Simulation summary

Formula	Space group	Method	Remark	Formation energy referenced to the R-3m phases of ScSnO2 and LuSnO2 [meV/atom]
LuSc2Sn3O6	C2/m, #12	rVV10	doubtful: it includes the strain energy of another functional's geometry	3.549